First-principles data

(111)-oriented Au$_{3}$Cd surface in #221 by r2SCAN => workfunction 4.83 eV
CuCdAlTe$_{3}$ in #20 by HSEsol => total magnetic moment per atom 0.00 μ_B/atom
Zr$_{3}$SnO$_{8}$ in #3, temperature: 300, grain: 20 by r2SCAN => largest principal value of the r2SCAN BTE lattice thermal conductivity tensor at 300 K 9.22 W/(m K), average LTC at 300 K excluding isotope scattering, from r2SCAN Boltzmann transport calculations 7.68 W/(m K), relative weight of four-phonon processes in the scattering of heat-conducting phonons at 300 K (r2SCAN Boltzmann transport) 2.8 %, phonon mean free path at which the normalized cumulative κ$_{L}$ reaches 0.5 (BTE with r2SCAN, T = 300 K) 26.8 nm, BTE-calculated LTC along the a axis at 300 K using r2SCAN 9.14 W/(m K), phonon thermal conductivity along b at 300 K from r²SCAN Boltzmann transport calculations 5.58 W/(m K)
LaScZn$_{4}$ in #191 by isotropic Eliashberg theory in r2SCAN => T$_{c}$ (iso. Eliashberg, r2SCAN) 1.0 K
ZrNbC$_{2}$ in #166 by r2SCAN => ρ(300 K) for 8 nm × 8 nm wire (r2SCAN, SOC-corrected where applicable) 35.0 μΩ·cm, electron transport relaxation time τ$_{tr}$ at 300 K (Drude model, r2SCAN, incl. any SOC correction) 6.7 fs, ρ$_{ph}$(77 K) from Ziman's formula (r2SCAN, with any SOC correction) 2.07 μΩ·cm, plasma energy ħω_p calculated with r2SCAN, including any SOC shift 5.69 eV, (1/ρ)(dρ/dT) of the phonon-limited resistivity at 300 K in r2SCAN with any SOC correction 0.450 % per K, resistivity anisotropy ρ$_{max}$/ρ$_{min}$ (r2SCAN, with any spin-orbit correction) 1.19
AlSiO$_{3}$ in #162 by r2SCAN => largest principal value of the r2SCAN BTE lattice thermal conductivity tensor at 300 K 68.52 W/(m K)
Pd$_{2}$Te in #36 by r2SCAN => formation energy per atom -0.28 eV atom⁻¹
Co3Ni5 in P2/m by r2SCAN, from the optical spectrum => Drude plasma energy ħω_p 6.75 eV
η-Nb$_{3}$Ni$_{2}$Si by PBEsol => bulk modulus K 203 GPa
Ca$_{3}$Ag$_{6}$Sn$_{5}$ in #71, element: Ca by a learned potential, harmonic, on a structure that the potential relaxed and DFT didn't => lowest Γ-point optical phonon frequency from a machine-learned potential (negative if imaginary) 30 1/cm, MLIP highest zone-center phonon frequency without the non-analytical correction 184 1/cm, lowest phonon frequency at cell-doubling wavevectors from a machine-learning potential (negative if imaginary) 27 1/cm, wavenumber of the largest imaginary mode from a machine-learned force field (written as negative, 0 if absent) 0 1/cm, highest phonon wavenumber calculated with a machine-learning force field 191 1/cm, average phonon frequency from a machine-learning interatomic potential 111 1/cm
Na$_{3}$NdBr$_{6}$ in #148 by r2SCAN+rVV10 => shear modulus μ 9 GPa, Young's modulus E 22 GPa
B3 ZnO by perturbation theory (r2SCAN) => electronic dielectric constant supplied to AMSET 4.5
Fe$_{3}$Co$_{4}$Si in #139 by r2SCAN => total magnetic moment per atom 1.97 μ_B/atom
Pt$_{5}$Sn in #12, spin-restricted by r2SCAN => formation energy per atom -0.22 eV atom⁻¹
Cd$_{2}$Sn$_{2}$As$_{3}$P in #5 by r2SCAN+rVV10 => largest principal value of the r2SCAN BTE lattice thermal conductivity tensor at 300 K 8.62 W/(m K)
Zr$_{2}$Mo$_{2}$C$_{3}$ in #166 by r2SCAN => calculated band gap 0.00 eV
MnFe4Ga in P-1, (001) surface by r2SCAN => specific surface energy 1.97 J/m²
K2NdAs5O15(1 0 -1) slab in Cc by r2SCAN => specific surface energy 0.52 J/m²
Ag$_{2}$In$_{2}$TeSe$_{3}$ in #5 by r2SCAN+rVV10 => total magnetic moment per atom 0.00 μ_B/atom
Mg2Ge3O8 in P4332 by r2SCAN => total magnetic moment per atom 0.00 μ_B/atom
In$_{3}$SbTe$_{3}$ in #214 by r2SCAN+rVV10 => total magnetic moment per atom 0.00 μ_B/atom
PtSiSb in #61 by r2SCAN+rVV10 => ρ$_{calc}$ 9.88 g/cm3, energy relative to competing phases -24 meV atom⁻¹, cohesive energy 5.10 eV atom⁻¹
(510)-oriented CdGa$_{4}$Sb$_{4}$Se surface in #8 by r2SCAN => specific surface energy 0.50 J/m²
Ag2CdSiS4 in I-42m by r2SCAN => average volume per atom 22.3 Å3/atom
LuSn$_{2}$ in #63 by the Boltzmann equation for a metal (r2SCAN, scaled by Ziman's formula, with PBEsol's spin-orbit correction) => ρ$_{ph}$(77 K) from Ziman's formula (r2SCAN, with any SOC correction) 3.93 μΩ·cm
InCrF6 in R-3 by r2SCAN+U => formation energy per atom -2.94 eV atom⁻¹
M'-type DyTaO$_{4}$ by HSE06 => BTE-calculated a-axis lattice thermal conductivity κ$_{L}$ at T = 300 K at the HSE06 level 7.02 W/(m K), κ$_{lat}$ along the b axis at 300 K from the phonon Boltzmann equation in HSE06 4.04 W/(m K), lattice part of the thermal conductivity parallel to c at 300 K (Boltzmann transport theory, HSE06 hybrid DFT) 6.94 W/(m K), phonon mean free path at which the normalized cumulative κ$_{L}$ reaches 0.5 (BTE with HSE06, T = 300 K) 22.6 nm, Tr(κ$_{L}$)/3 of the isotope-pure crystal at 300 K from the phonon Boltzmann equation with HSE06 6.06 W/(m K), relative weight of the four-phonon channel in the scattering of phonons that carry heat, from HSE06-based Boltzmann transport at 300 K 5.7 %
BaAu$_{2}$In in #62 by r2SCAN => ρ$_{calc}$ 9.98 g/cm3, energy relative to competing phases 42 meV atom⁻¹, cohesive energy 3.48 eV atom⁻¹, density of states at the Fermi level 0.30 per eV per atom
YAgCr$_{2}$O$_{8}$ in #119 by r2SCAN+U => formation energy per atom -2.03 eV atom⁻¹
hexagonal CdS by r2SCAN, without spin-orbit coupling, averaged at 300 K, over all directions => direction-averaged hole mass 1.24 m_e; vs measured: hole mass = 0.8 m_e (wurtzite)
Cu2HgSnTe4 in I-42m by r2SCAN+rVV10 (remark: only rough, in a semimetal) => intermediate-to-maximum principal plasma frequency ratio 1
Y$_{2}$Ge$_{2}$O$_{7}$ in #2 by r2SCAN (remark: with a line 87% as strong at 347 cm⁻¹) => Raman shift of the strongest line from 120 to 400 cm⁻¹ 394 1/cm